With AM05, we obtain for Bi2PS (R-3m, No. 166) a mean magnitude of the group velocity on the Fermi surface of 8.401 10⁵ m/s.